* amorphous InGaZnO4, In atom (bonded to 4 O; 3.33 Å from the defect) at an O vacancy holding one H (charge +1; as H on metal; the missing O was bonded to 2 Ga and 1 Zn; nearest metals Ga at 1.8 Å, Zn at 2.0 Å, Ga at 2.8 Å, Zn at 3.2 Å and In at 3.3 Å): r²SCAN (remark: such values missed their lab check, which had only other elements; a learned potential made the glass) ¹¹⁵In NMR quadrupolar coupling parameter C_Q 204 MHz, electric field gradient asymmetry parameter 0.21